Calculated properties

a single Hf adatom at a B step (with a triangular microfacet) of Ru(0001) was studied in GGA-PBEsol, where its adatom energy at the step bottom relative to the terrace equals -0.775 eV.
aqueous GeF3-OSi(OH)3 (before any attack on the bond shown by the dash) was studied in B3LYP-D4/C-PCM, where its distance between the central Ge and the leaving O equals 1.718 Å.